Calculations on S substituting for Co at the Σ9 (221)[1-10] symmetric tilt grain boundary in fluorite CoSi2 (substituting for Co 0.6 Å from the boundary plane, one solute atom per 1.27 nm²) with r2SCAN meta-GGA (remark: not checked against measurements) yield a solute binding energy relative to a substitutional site in bulk CoSi₂, negative if bound of 0.02 eV.